{"compound": "W₃TiC₄ (tungsten titanium carbide)", "space_group": "Cmm2, orthorhombic", "method": "hybrid DFT (HSE06)", "calculated VBM–CBM gap [eV]": 0.00}